Relaxed structures from a DFT study of interstitial O near the interface of Si4O5N2 on Si(001)

They can include metastable forms and reference structures, such as a clean host or a free molecule. Learned potentials proposed many of the starting structures, and made any amorphous part.

A periodic cell (H6N22O55Si154, charge +1, net moment 1 μB), relaxed in r2SCAN:
237
Lattice="11.5491 0 0 0 11.5491 0 -0.5436 -0.5228 28.8671" pbc="T T T"
O 10.91 7.293 0.158
O 0.394 11.349 0.311
O 3.305 11.327 0.338
Si 10.297 11.418 0.491
Si 2.198 3.556 0.643
Si 9.295 3.846 0.57
O 5.154 6.022 0.597
Si 4.949 11.253 0.622
Si 4.575 7.533 0.652
Si 5.202 3.284 0.818
Si 9.464 7.444 0.992
Si 2.272 7.588 1.005
Si 1.844 11.352 1.122
Si 9.556 1.789 1.812
O 5.55 8.072 1.845
Si 5.472 5.234 2.039
Si 1.788 5.526 2.018
Si 9.543 9.576 1.956
Si 5.488 1.46 2.137
Si 1.832 1.832 2.236
Si 9.37 5.52 2.231
Si 5.529 9.661 2.296
Si 1.813 9.415 2.381
Si 7.583 1.721 3.265
Si 11.347 1.861 3.409
Si 7.386 5.606 3.42
Si 11.398 5.558 3.42
Si 7.613 9.655 3.392
Si 3.642 5.555 3.499
Si 11.329 9.459 3.507
Si 3.695 1.724 3.625
Si 3.678 9.565 3.742
Si 7.492 3.653 4.735
Si 7.493 7.612 4.706
Si 7.579 -0.064 4.822
Si 11.352 7.499 4.807
Si 11.357 11.448 4.785
Si 3.69 3.687 4.914
Si 11.372 3.707 4.858
Si 3.693 7.507 4.874
Si 3.637 11.446 5.055
Si 9.402 7.534 6.13
Si 9.471 -0.102 6.195
Si 1.738 3.686 6.233
Si 5.636 3.676 6.209
Si 9.41 3.705 6.159
Si 1.728 7.536 6.182
Si 5.634 7.557 6.181
Si 5.654 11.43 6.223
Si 1.66 -0.11 6.254
Si 5.637 5.628 7.549
Si 9.415 5.633 7.536
Si 1.706 9.475 7.533
Si 5.611 9.482 7.549
Si 9.442 9.478 7.504
Si 1.717 1.788 7.611
Si 5.615 1.777 7.589
Si 9.45 1.803 7.567
Si 1.737 5.63 7.575
Si 3.672 1.763 8.918
Si 7.528 1.776 8.932
Si 3.69 5.638 8.913
Si 7.526 5.635 8.941
Si 11.347 5.638 8.923
Si 3.644 9.498 8.869
Si 7.534 9.487 8.901
Si 11.351 9.489 8.898
Si 11.356 1.789 8.955
Si -0.181 -0.154 10.299
Si 3.653 -0.16 10.272
Si 7.517 -0.148 10.287
Si -0.181 3.705 10.293
Si 3.674 3.686 10.261
Si 7.514 3.695 10.276
Si -0.179 7.591 10.269
Si 3.653 7.598 10.252
Si 7.524 7.58 10.274
Si 5.57 -0.15 11.633
Si 1.762 3.669 11.641
Si 5.589 3.698 11.631
Si 9.432 3.655 11.62
Si 9.455 7.607 11.625
Si 5.576 7.662 11.609
Si 1.755 -0.16 11.673
Si 9.437 -0.141 11.651
Si 1.74 7.567 11.655
Si 9.485 5.621 12.854
Si 5.518 5.704 12.86
Si 5.566 1.756 12.998
Si 9.431 1.759 13.04
Si 1.748 5.598 12.97
Si 9.416 9.516 13.039
Si 1.739 1.759 13.052
Si 1.795 9.478 13.066
Si 5.62 9.544 13.081
Si 7.51 5.784 14.046
Si -0.208 5.444 14.282
Si 3.673 5.688 14.337
Si -0.191 9.456 14.348
Si -0.199 1.693 14.428
Si 7.474 1.723 14.38
Si 3.679 1.798 14.416
Si 3.725 9.501 14.489
Si 7.544 9.637 14.511
Si 7.319 3.86 15.275
Si -0.194 7.427 15.482
Si 7.505 7.561 15.589
Si 3.649 3.773 15.725
Si -0.197 -0.245 15.807
Si 3.724 -0.093 15.825
Si -0.283 3.575 15.833
Si 3.753 7.549 15.843
Si 7.612 -0.01 16.065
Si 9.05 3.851 16.747
Si 5.629 4.449 16.805
Si 9.459 7.094 16.783
Si 1.65 7.233 16.874
Si 1.728 0.131 17.047
H 1.675 1.626 16.992
Si 5.763 6.81 16.957
Si 1.733 4.1 17.08
Si 5.568 -0.038 17.327
N 9.256 5.429 17.389
O 1.684 5.698 17.427
Si 9.68 -0.048 17.491
O 8.295 2.753 17.778
O 1.326 8.212 18.134
O 5.348 10.107 18.21
O 6.044 3.954 18.348
N 5.643 1.343 18.448
N 9.768 7.614 18.424
O 10.246 1.104 18.547
O 2.043 3.438 18.529
O 6.267 6.982 18.51
O 9.478 10.213 18.458
Si 6.897 2.595 18.62
Si 9.663 5.981 18.939
Si 1.834 -0.053 19.41
O 11.067 5.364 19.446
Si 9.386 8.922 19.433
N 3.557 -0.107 19.624
O 3.399 8.667 19.584
Si 4.42 9.933 19.562
Si 1.776 8.442 19.671
Si 4.542 1.308 19.825
Si 7.117 7.06 19.895
N 1.027 1.444 20.026
N 7.796 8.656 20.018
Si 10.848 1.304 20.066
O 7.407 2.316 20.119
Si 1.926 2.973 20.073
N 8.452 5.907 20.12
N 1.182 10.026 20.134
O 1.307 7.094 20.533
N 3.482 2.49 20.633
O 7.569 -0.308 20.801
Si 0.423 5.685 20.758
O 10.371 9.016 20.772
O 5.414 9.7 20.814
O 10.543 -0.016 20.939
O 10.141 2.505 20.899
O 1.332 4.295 20.912
H 6.119 6.841 20.941
Si 7.018 9.742 21.072
Si 7.062 1.175 21.245
Si -0.135 10.205 21.224
N 5.385 1.137 21.366
Si 9.01 5.643 21.724
N 10.755 5.871 22.006
H 2.951 0.457 22.13
Si 3.9 1.573 22.113
O 8.627 4.157 22.235
Si 9.256 2.674 22.273
O 8.008 1.646 22.467
O 8.102 6.699 22.552
O 7.321 9.274 22.608
O 0.486 10.391 22.718
Si 7.232 7.818 23.318
O 5.643 7.433 23.368
O 10.19 2.446 23.563
O 3.955 2.034 23.676
H 1.288 4.759 23.721
Si 10.967 6.168 23.699
O 10.805 7.754 24.053
Si 0.995 10.899 24.198
H 7.07 4.387 24.32
N 0.863 5.468 24.305
O 3.225 8.096 24.343
O 2.509 -0.073 24.394
O 9.655 5.542 24.448
O 0.062 0.571 24.683
Si 4.706 7.514 24.686
Si 3.579 1.028 24.939
N 7.839 7.747 24.92
Si 10.478 1.679 24.951
N 0.876 9.485 25.147
N 7.112 4.95 25.158
Si 8.389 6.082 25.308
Si 10.902 8.754 25.334
O 4.911 0.257 25.439
O 4.599 6.025 25.366
O 9.788 9.919 25.422
O 9.191 0.928 25.592
Si 2.197 8.504 25.553
N 5.38 8.615 25.826
O 10.964 2.803 25.992
Si 1.35 5.552 25.96
Si 7.062 8.827 26.035
N 7.273 10.549 26.029
O 3.029 1.941 26.157
Si 5.734 5.143 26.154
O 1.815 7.077 26.226
Si 8.9 11.019 26.231
O 2.477 4.468 26.391
Si 5.937 -0.086 26.661
O 10.869 7.911 26.71
O 2.961 9.38 26.667
N 5.099 3.67 26.788
N 8.868 6.143 26.939
Si 3.404 3.289 27.01
N 0.01 5.261 27.011
Si 4.458 9.099 27.174
O 6.494 1.294 27.309
Si -0.396 3.627 27.356
O 6.289 6.027 27.412
Si 10.455 6.51 27.418
O 7.458 8.375 27.553
O 9.234 11.019 27.827
Si 6.085 2.754 27.917
Si 7.623 6.786 27.937
N 5.105 10.534 27.892
O 0.729 2.829 28.19
O 4.383 7.889 28.228
O 9.913 3.62 28.364
O 7.442 3.446 28.464
H 1.203 7.319 28.522
N 3.195 2.992 28.733

A periodic cell (H6N22O55Si154, charge -1, net moment 1 μB), relaxed in r2SCAN:
237
Lattice="11.5491 0 0 0 11.5491 0 -0.5436 -0.5228 28.8671" pbc="T T T"
O 10.912 7.282 0.157
O 0.399 11.346 0.305
O 3.308 11.322 0.331
Si 10.303 11.411 0.5
Si 9.3 3.838 0.572
O 5.156 6.021 0.598
Si 4.952 11.247 0.628
Si 2.199 3.556 0.651
Si 4.576 7.531 0.658
Si 5.199 3.28 0.824
Si 9.469 7.44 0.998
Si 2.275 7.584 1.013
Si 1.849 11.348 1.124
Si 9.564 1.783 1.812
O 5.55 8.065 1.852
Si 5.475 5.229 2.041
Si 1.795 5.521 2.02
Si 9.556 9.571 1.96
Si 5.489 1.454 2.135
Si 1.841 1.825 2.232
Si 9.378 5.512 2.229
Si 5.536 9.659 2.292
Si 1.823 9.418 2.38
Si 7.587 1.715 3.266
Si 11.357 1.854 3.412
Si 7.392 5.599 3.421
Si 11.406 5.553 3.425
Si 7.621 9.645 3.392
Si 3.65 5.554 3.506
Si 11.343 9.449 3.514
Si 3.701 1.719 3.632
Si 3.692 9.563 3.745
Si 7.501 3.644 4.738
Si 7.501 7.603 4.709
Si 7.587 -0.072 4.822
Si 11.36 7.491 4.811
Si 11.367 11.442 4.785
Si 3.702 3.681 4.917
Si 11.384 3.699 4.858
Si 3.701 7.506 4.875
Si 3.645 11.445 5.057
Si 9.414 7.524 6.137
Si 9.482 -0.112 6.195
Si 1.749 3.678 6.239
Si 5.647 3.666 6.219
Si 9.422 3.697 6.163
Si 1.739 7.527 6.189
Si 5.642 7.548 6.187
Si 5.663 11.421 6.228
Si 1.67 11.431 6.259
Si 9.426 5.623 7.544
Si 1.713 9.468 7.538
Si 9.453 9.469 7.509
Si 1.728 1.778 7.618
Si 5.633 1.764 7.601
Si 9.464 1.792 7.57
Si 1.75 5.623 7.583
Si 5.653 5.62 7.558
Si 5.621 9.472 7.555
Si 3.684 1.751 8.928
Si 7.55 1.763 8.945
Si 3.702 5.627 8.923
Si 11.36 5.627 8.934
Si 3.652 9.488 8.875
Si 7.547 9.475 8.905
Si 11.363 9.478 8.909
Si 11.369 1.778 8.965
Si 7.541 5.624 8.953
Si -0.168 -0.165 10.314
Si 3.663 -0.174 10.286
Si 7.542 -0.168 10.298
Si -0.169 3.693 10.306
Si 3.69 3.674 10.273
Si 7.534 3.682 10.29
Si -0.167 7.582 10.283
Si 3.667 7.59 10.263
Si 7.543 7.573 10.288
Si 5.591 -0.156 11.634
Si 9.448 3.647 11.638
Si 5.606 3.688 11.64
Si 9.473 7.596 11.645
Si 5.593 7.657 11.615
Si 1.766 -0.177 11.694
Si 9.458 -0.171 11.677
Si 1.775 3.653 11.651
Si 1.754 7.555 11.668
Si 9.508 5.613 12.88
Si 5.539 5.697 12.867
Si 5.574 1.746 13.006
Si 9.435 1.741 13.047
Si 1.762 5.582 12.98
Si 1.746 1.746 13.073
Si 1.809 9.459 13.092
Si 5.649 9.544 13.085
Si 9.465 9.487 13.088
Si 7.526 5.78 14.055
Si -0.183 5.425 14.304
Si 3.689 5.688 14.333
Si -0.206 1.65 14.432
Si 7.479 1.718 14.385
Si 3.693 1.79 14.429
Si -0.144 9.383 14.427
Si 3.758 9.498 14.487
Si 7.567 9.631 14.522
Si 7.316 3.857 15.285
Si -0.094 7.336 15.602
Si 7.538 7.555 15.603
Si 3.641 3.786 15.729
Si -0.169 -0.271 15.833
Si 3.726 -0.1 15.838
Si 11.245 3.544 15.821
Si 3.775 7.541 15.826
Si 7.625 -0.009 16.075
Si 9.046 3.852 16.754
Si 5.622 4.46 16.811
Si 9.489 7.087 16.797
H 1.727 1.664 16.945
Si 5.775 6.818 16.95
Si 1.694 4.105 17.015
Si 1.756 7.5 17.042
Si 1.74 0.16 17.068
Si 5.575 -0.035 17.331
N 9.248 5.426 17.406
Si 9.693 -0.056 17.499
O 8.296 2.753 17.789
O 1.373 8.908 17.843
O 5.368 10.125 18.229
N 5.644 1.358 18.442
O 6.048 3.967 18.353
N 9.775 7.613 18.444
O 2.007 3.586 18.527
O 2.028 6.759 18.466
O 6.27 6.983 18.507
O 9.442 10.21 18.457
O 10.244 1.095 18.562
Si 6.894 2.603 18.622
Si 9.657 5.978 18.954
Si 1.824 -0.066 19.407
Si 1.797 8.297 19.413
Si 9.385 8.928 19.447
O 11.053 5.356 19.462
N 3.557 -0.089 19.619
O 3.417 8.671 19.562
Si 4.401 9.937 19.563
Si 4.527 1.324 19.808
Si 7.107 7.064 19.896
N 1.035 1.499 20.004
N 7.787 8.655 20.025
Si 10.867 1.308 20.075
O 7.397 2.325 20.127
Si 1.914 3.041 20.055
N 8.437 5.906 20.13
N 1.203 10.014 20.099
N 3.479 2.532 20.605
O 1.121 7.253 20.639
O 7.556 -0.302 20.813
Si 0.418 5.758 20.753
O 10.34 9.049 20.786
O 5.402 9.716 20.823
O 10.124 2.499 20.904
O 1.342 4.361 20.926
H 6.107 6.845 20.941
O 10.599 -0.006 20.964
Si 7.003 9.745 21.07
Si 7.042 1.181 21.246
Si -0.079 10.184 21.185
N 5.365 1.158 21.362
Si 8.998 5.633 21.728
N 10.728 5.856 22.017
H 2.903 0.514 22.113
Si 3.875 1.609 22.088
O 8.603 4.149 22.246
Si 9.241 2.667 22.271
O 7.986 1.646 22.475
O 8.084 6.679 22.572
O 7.307 9.27 22.61
O 0.503 10.36 22.715
Si 7.224 7.816 23.315
O 5.635 7.426 23.377
O 10.17 2.439 23.569
O 3.945 2.045 23.666
H 1.356 4.859 23.674
Si 10.953 6.163 23.693
O 10.787 7.749 24.064
Si 0.999 10.884 24.175
H 7.069 4.39 24.325
N 0.851 5.465 24.307
O 2.511 -0.078 24.392
O 3.22 8.09 24.354
O 9.656 5.536 24.471
O 0.063 0.557 24.669
Si 4.702 7.513 24.692
Si 3.576 1.032 24.923
Si 10.483 1.667 24.945
N 7.83 7.748 24.923
N 7.109 4.949 25.166
N 0.874 9.482 25.154
Si 8.385 6.086 25.311
Si 10.901 8.75 25.336
O 4.912 0.265 25.431
O 4.597 6.026 25.378
O 9.783 9.912 25.436
O 9.2 0.923 25.606
Si 2.19 8.498 25.561
N 5.375 8.618 25.829
O 10.982 2.786 25.989
Si 1.345 5.547 25.956
Si 7.058 8.829 26.036
N 7.271 10.551 26.031
O 3.032 1.941 26.15
Si 5.733 5.143 26.163
O 1.817 7.069 26.237
Si 8.899 11.015 26.241
O 2.474 4.465 26.39
Si 5.932 -0.083 26.658
O 10.873 7.908 26.716
O 2.957 9.372 26.676
N 5.098 3.671 26.793
N 8.863 6.148 26.943
Si 3.402 3.286 27.011
N 0.003 5.254 27.004
Si 4.455 9.099 27.18
O 6.491 1.295 27.308
Si -0.396 3.617 27.35
O 6.289 6.028 27.419
Si 10.453 6.505 27.417
O 7.452 8.378 27.556
O 9.226 11.01 27.838
Si 6.081 2.753 27.925
Si 7.623 6.79 27.945
N 5.103 10.537 27.889
O 0.726 2.83 28.199
O 4.388 7.889 28.234
O 9.901 3.605 28.343
O 7.438 3.442 28.475
H 1.207 7.31 28.528
N 3.193 2.99 28.731

A periodic cell (H6N22O55Si154), relaxed in r2SCAN:
237
Lattice="11.5491 0 0 0 11.5491 0 -0.5436 -0.5228 28.8671" pbc="T T T"
O 10.91 7.286 0.174
O 0.397 11.35 0.303
O 3.305 11.324 0.328
Si 10.302 11.413 0.504
Si 9.296 3.836 0.572
O 5.144 6.02 0.595
Si 4.947 11.247 0.629
Si 2.194 3.553 0.663
Si 4.57 7.532 0.657
Si 5.194 3.275 0.833
Si 9.465 7.445 1.012
Si 2.27 7.588 1.016
Si 1.847 11.35 1.123
Si 9.561 1.784 1.815
O 5.551 8.067 1.845
Si 5.469 5.232 2.039
Si 1.791 5.525 2.021
Si 9.553 9.578 1.966
Si 5.487 1.45 2.142
Si 1.838 1.823 2.24
Si 9.378 5.511 2.23
Si 5.534 9.66 2.289
Si 1.819 9.423 2.382
Si 7.584 1.718 3.268
Si 11.353 1.857 3.415
Si 7.389 5.602 3.416
Si 11.404 5.558 3.426
Si 7.616 9.653 3.392
Si 3.646 5.56 3.504
Si 11.34 9.456 3.517
Si 3.698 1.721 3.636
Si 3.689 9.568 3.743
Si 7.496 3.65 4.734
Si 7.499 7.608 4.702
Si 7.583 -0.067 4.823
Si 11.358 7.497 4.81
Si 11.363 11.448 4.789
Si 3.697 3.688 4.913
Si 11.38 3.704 4.857
Si 3.697 7.513 4.872
Si 3.643 11.448 5.06
Si 9.41 7.532 6.131
Si 9.477 -0.105 6.197
Si 1.746 3.686 6.236
Si 5.641 3.679 6.212
Si 9.417 3.706 6.158
Si 1.736 7.535 6.186
Si 5.64 7.558 6.179
Si 5.661 11.431 6.23
Si 1.668 -0.112 6.26
Si 5.647 5.632 7.548
Si 9.422 5.634 7.537
Si 1.711 9.474 7.537
Si 9.448 9.474 7.507
Si 1.725 1.788 7.615
Si 5.627 1.781 7.594
Si 9.458 1.803 7.566
Si 1.746 5.631 7.578
Si 5.619 9.479 7.551
Si 3.681 1.766 8.923
Si 7.542 1.786 8.937
Si 3.699 5.642 8.915
Si 7.535 5.638 8.939
Si 11.356 5.64 8.925
Si 3.652 9.497 8.872
Si 7.542 9.48 8.904
Si 11.358 9.486 8.904
Si 11.365 1.79 8.959
Si -0.173 -0.154 10.304
Si 3.665 -0.16 10.276
Si 7.529 -0.149 10.277
Si -0.174 3.708 10.296
Si 3.691 3.692 10.264
Si 7.533 3.708 10.283
Si -0.172 7.592 10.279
Si 3.661 7.601 10.26
Si 7.533 7.574 10.285
Si 5.59 -0.156 11.627
Si 9.44 -0.143 11.648
Si 1.773 3.68 11.635
Si 5.607 3.702 11.631
Si 9.448 3.678 11.634
Si 5.583 7.65 11.617
Si 9.464 7.603 11.636
Si 1.768 -0.163 11.677
Si 1.748 7.579 11.665
Si 9.517 5.634 12.899
Si 5.529 5.694 12.884
Si 1.757 1.771 13.039
Si 5.599 1.753 12.983
Si 9.424 1.763 13.024
Si 1.758 5.605 12.974
Si 9.421 9.516 13.039
Si 1.804 9.485 13.089
Si 5.638 9.54 13.077
Si 7.524 5.779 14.059
Si -0.161 5.493 14.33
Si 3.666 5.68 14.35
Si -0.201 1.736 14.38
Si 7.486 1.723 14.39
Si 3.713 1.819 14.38
Si -0.2 9.487 14.355
Si 3.761 9.504 14.492
Si 7.555 9.623 14.515
Si 7.332 3.86 15.296
Si -0.147 7.468 15.552
Si 7.536 7.548 15.608
Si 3.659 3.766 15.73
Si -0.218 -0.159 15.775
Si 3.741 -0.042 15.797
Si 11.241 3.592 15.81
Si 3.795 7.515 15.845
Si 7.609 -0.025 16.07
Si 9.053 3.855 16.775
Si 5.635 4.436 16.823
Si 9.488 7.091 16.805
Si 1.721 7.905 16.885
H 1.772 1.767 17.004
Si 1.734 3.278 17.009
Si 5.793 6.793 16.963
Si 1.742 11.158 17
O 1.823 9.51 17.065
Si 5.562 -0.055 17.317
N 9.313 5.423 17.427
Si 9.672 -0.044 17.479
O 8.294 2.754 17.802
O 5.33 10.086 18.201
O 6.036 3.934 18.368
O 1.452 7.44 18.424
N 9.797 7.62 18.442
O 10.222 1.108 18.546
N 5.644 1.319 18.454
O 6.287 6.956 18.522
O 9.502 10.212 18.454
Si 6.893 2.577 18.632
O 1.962 3.673 18.587
Si 9.726 5.991 18.973
Si 1.829 -0.096 19.351
Si 9.395 8.925 19.436
O 11.135 5.414 19.51
N 3.546 -0.14 19.622
O 3.423 8.615 19.617
Si 4.415 9.902 19.562
Si 4.533 1.277 19.817
Si 1.824 8.27 19.778
N 1.041 1.444 19.943
Si 7.146 7.045 19.898
Si 10.862 1.289 20.045
N 7.801 8.652 20.01
O 7.398 2.298 20.134
Si 1.918 2.992 20.074
N 8.489 5.907 20.135
N 1.186 9.916 20.061
N 3.481 2.481 20.604
O 7.57 -0.325 20.812
O 1.349 7.072 20.85
O 10.357 8.999 20.791
O 5.418 9.691 20.812
O 10.613 -0.047 20.909
O 10.148 2.465 20.911
Si 0.445 5.661 20.87
H 6.151 6.826 20.948
O 1.323 4.246 21.01
Si 7.02 9.723 21.073
Si -0.094 10.153 21.191
Si 7.049 1.154 21.254
N 5.369 1.114 21.367
Si 9.004 5.614 21.746
H 2.913 0.474 22.116
Si 3.883 1.571 22.101
N 10.732 5.821 22.064
O 8.602 4.123 22.228
Si 9.249 2.647 22.275
O 8.001 1.617 22.476
O 8.088 6.662 22.577
O 7.319 9.245 22.606
O 0.549 10.355 22.679
Si 7.224 7.795 23.328
O 5.634 7.415 23.378
O 10.176 2.442 23.573
O 3.944 2.029 23.665
Si 10.948 6.138 23.742
H 1.243 4.704 23.761
O 10.789 7.726 24.086
Si 1.006 10.875 24.172
N 0.854 5.447 24.329
O 3.221 8.083 24.347
O 2.513 -0.083 24.393
H 7.068 4.367 24.354
O 9.638 5.512 24.488
O 0.053 0.543 24.63
Si 4.701 7.505 24.698
Si 3.577 1.026 24.936
Si 10.49 1.662 24.949
N 7.829 7.737 24.933
N 0.871 9.471 25.137
N 7.1 4.942 25.185
Si 8.375 6.074 25.337
O 4.915 0.263 25.434
O 4.592 6.022 25.387
Si 10.898 8.742 25.352
O 9.784 9.906 25.437
O 9.21 0.918 25.609
Si 2.191 8.493 25.554
N 5.373 8.616 25.828
O 11.011 2.777 25.985
Si 1.345 5.541 25.98
Si 7.055 8.825 26.043
N 7.271 10.548 26.03
O 3.026 1.94 26.151
Si 5.724 5.139 26.18
O 1.808 7.069 26.231
Si 8.899 11.01 26.247
O 2.473 4.461 26.409
Si 5.934 -0.086 26.664
O 10.874 7.906 26.732
O 2.954 9.376 26.663
N 5.092 3.665 26.804
Si 3.399 3.278 27.027
N 0 5.249 27.024
N 8.861 6.149 26.962
Si 4.45 9.1 27.179
O 6.494 1.294 27.311
Si -0.396 3.607 27.356
O 6.285 6.031 27.429
Si 10.452 6.503 27.438
O 7.447 8.378 27.562
O 9.225 11.006 27.84
Si 6.077 2.747 27.936
N 5.099 10.535 27.889
Si 7.617 6.793 27.961
O 0.719 2.823 28.212
O 4.374 7.887 28.228
O 9.882 3.581 28.32
O 7.426 3.447 28.488
H 1.204 7.316 28.531
N 3.188 2.979 28.741

A periodic cell (H6N22O55Si154, charge -2), relaxed in r2SCAN:
237
Lattice="11.5491 0 0 0 11.5491 0 -0.5436 -0.5228 28.8671" pbc="T T T"
O 10.906 7.287 0.153
O 0.393 11.35 0.3
O 3.302 11.324 0.326
Si 10.296 11.415 0.495
Si 2.193 3.559 0.647
Si 9.294 3.841 0.566
O 5.146 6.023 0.593
Si 4.946 11.251 0.622
Si 4.57 7.535 0.652
Si 5.191 3.282 0.817
Si 9.464 7.445 0.994
Si 2.27 7.587 1.011
Si 1.843 11.351 1.121
Si 9.558 1.787 1.809
O 5.548 8.069 1.842
Si 5.467 5.231 2.036
Si 1.791 5.523 2.019
Si 9.551 9.575 1.958
Si 5.483 1.457 2.13
Si 1.835 1.828 2.229
Si 9.373 5.515 2.224
Si 5.532 9.663 2.287
Si 1.817 9.421 2.377
Si 7.581 1.717 3.264
Si 11.351 1.855 3.411
Si 7.386 5.599 3.418
Si 11.399 5.554 3.425
Si 7.615 9.647 3.39
Si 3.646 5.556 3.506
Si 11.336 9.451 3.513
Si 3.695 1.721 3.629
Si 3.687 9.564 3.74
Si 7.494 3.645 4.739
Si 7.496 7.604 4.708
Si 7.581 -0.071 4.82
Si 11.354 7.493 4.812
Si 11.362 11.444 4.784
Si 3.697 3.682 4.918
Si 11.376 3.699 4.86
Si 3.696 7.509 4.875
Si 3.64 11.445 5.053
Si 9.407 7.526 6.139
Si 9.476 -0.111 6.196
Si 1.743 3.678 6.241
Si 5.641 3.667 6.222
Si 9.414 3.696 6.168
Si 1.733 7.529 6.189
Si 5.637 7.549 6.189
Si 5.656 11.422 6.226
Si 1.666 11.431 6.257
Si 9.42 5.625 7.548
Si 1.707 9.47 7.54
Si 9.446 9.472 7.514
Si 1.722 1.776 7.619
Si 5.625 1.761 7.602
Si 9.456 1.788 7.576
Si 1.744 5.624 7.584
Si 5.648 5.621 7.561
Si 5.615 9.475 7.557
Si 3.677 1.747 8.932
Si 3.697 5.628 8.926
Si 11.356 5.629 8.937
Si 3.647 9.489 8.878
Si 7.539 9.48 8.912
Si 11.358 9.479 8.913
Si 7.539 1.755 8.95
Si 11.364 1.775 8.969
Si 7.535 5.626 8.958
Si -0.172 -0.167 10.323
Si 3.656 -0.176 10.296
Si 7.529 -0.17 10.321
Si -0.171 3.692 10.306
Si 3.683 3.672 10.273
Si 7.528 3.678 10.287
Si -0.169 7.583 10.288
Si 3.66 7.592 10.267
Si 7.537 7.578 10.292
Si 9.443 3.647 11.633
Si 5.601 3.683 11.637
Si 9.466 7.605 11.646
Si 5.587 7.657 11.62
Si 1.762 -0.183 11.707
Si 5.573 -0.169 11.662
Si 9.456 -0.169 11.692
Si 1.772 3.656 11.655
Si 1.752 7.556 11.677
Si 9.5 5.615 12.866
Si 5.53 5.692 12.86
Si 5.565 1.749 13.016
Si 1.754 5.583 12.988
Si 1.749 1.746 13.076
Si 9.449 1.751 13.056
Si 1.797 9.454 13.113
Si 5.617 9.523 13.121
Si 9.471 9.489 13.102
Si 7.518 5.78 14.042
Si -0.204 5.457 14.292
Si 3.694 5.677 14.333
Si 7.483 1.728 14.378
Si 3.688 1.803 14.447
Si -0.19 1.682 14.452
Si -0.149 9.357 14.458
Si 3.723 9.444 14.545
Si 7.562 9.623 14.523
Si 7.324 3.863 15.286
Si -0.014 7.326 15.648
Si 7.543 7.544 15.598
Si -0.157 -0.264 15.822
Si 3.735 -0.108 15.83
Si -0.244 3.591 15.83
Si 3.598 3.799 15.755
Si 3.695 7.469 15.898
Si 7.635 -0.002 16.059
Si 9.085 3.857 16.728
Si 5.616 4.464 16.798
Si 9.519 7.087 16.759
Si 5.762 6.823 16.932
H 1.74 1.662 16.986
Si 1.756 0.166 17.059
Si 1.692 4.407 17.061
Si 5.592 -0.014 17.32
Si 1.79 6.94 17.261
N 9.27 5.425 17.393
Si 9.705 -0.041 17.485
O 8.32 2.761 17.767
O 1.174 8.387 18.008
O 5.408 10.16 18.242
O 6.073 3.988 18.343
N 5.664 1.389 18.42
N 9.72 7.625 18.415
O 9.434 10.231 18.444
O 1.962 3.639 18.503
O 6.284 6.999 18.486
O 10.249 1.106 18.554
Si 6.921 2.626 18.6
O 2.454 6.612 18.765
Si 9.657 6.001 18.935
Si 1.84 -0.068 19.403
Si 9.39 8.942 19.423
O 11.075 5.421 19.454
Si 1.911 8.117 19.475
N 3.579 -0.042 19.597
O 3.45 8.742 19.577
Si 4.43 9.994 19.568
Si 4.538 1.373 19.776
Si 7.115 7.083 19.872
N 1.047 1.512 19.978
Si 1.907 3.064 20.011
N 7.794 8.674 20.027
Si 10.883 1.316 20.061
O 7.424 2.337 20.106
N 8.442 5.918 20.122
N 1.235 10.035 20.088
N 3.481 2.569 20.575
O 1.146 7.222 20.737
O 7.572 -0.283 20.818
Si 0.421 5.741 20.781
O 10.356 9.06 20.755
O 5.417 9.768 20.843
O 10.137 2.509 20.898
O 1.313 4.334 20.945
H 6.119 6.865 20.924
O 10.61 0.008 20.959
Si 7.018 9.764 21.069
Si -0.056 10.193 21.144
Si 7.05 1.203 21.228
N 5.373 1.206 21.338
Si 8.989 5.634 21.716
N 10.713 5.842 22.025
H 2.905 0.542 22.084
Si 3.875 1.64 22.053
O 8.595 4.152 22.24
Si 9.245 2.675 22.256
O 7.988 1.659 22.467
O 8.082 6.673 22.581
O 7.318 9.279 22.613
O 0.495 10.352 22.702
Si 7.224 7.821 23.305
O 5.633 7.436 23.372
O 3.942 2.057 23.645
O 10.168 2.45 23.563
H 1.351 4.864 23.667
Si 10.941 6.157 23.692
O 10.777 7.744 24.065
Si 0.992 10.885 24.148
H 7.066 4.396 24.322
N 0.843 5.464 24.305
O 3.216 8.094 24.348
O 2.505 -0.071 24.373
O 9.653 5.532 24.486
O 0.058 0.556 24.658
Si 4.698 7.52 24.683
Si 3.571 1.042 24.895
Si 10.482 1.669 24.931
N 7.822 7.752 24.921
N 0.869 9.486 25.144
N 7.103 4.952 25.166
Si 8.377 6.092 25.308
Si 10.897 8.753 25.327
O 4.904 0.274 25.418
O 4.593 6.034 25.375
O 9.776 9.913 25.434
O 9.199 0.927 25.599
Si 2.182 8.503 25.551
N 5.369 8.625 25.824
Si 1.337 5.551 25.949
O 10.982 2.784 25.984
Si 7.052 8.835 26.029
N 7.264 10.557 26.025
O 3.029 1.949 26.13
Si 5.727 5.149 26.159
O 1.81 7.073 26.229
Si 8.894 11.02 26.234
O 2.468 4.472 26.39
Si 5.922 -0.077 26.645
O 10.869 7.915 26.713
O 2.948 9.374 26.67
N 5.09 3.677 26.789
N 8.855 6.157 26.942
Si 3.395 3.287 27
N -0.005 5.258 27
Si 4.447 9.104 27.173
O 6.481 1.301 27.299
Si -0.404 3.62 27.342
O 6.282 6.033 27.418
Si 10.447 6.512 27.411
O 7.441 8.386 27.553
O 9.22 11.016 27.832
Si 6.072 2.757 27.919
Si 7.615 6.799 27.942
N 5.093 10.544 27.88
O 0.715 2.836 28.197
O 4.381 7.894 28.228
O 9.889 3.606 28.33
O 7.429 3.444 28.472
H 1.204 7.308 28.525
N 3.185 2.988 28.722
